compound & space group & method & average volume per atom [Å^3/atom] \\
\hline
Pb7SeTe6 & C2/m & PET-OMat-S (machine-learned potential) & 34.7 \\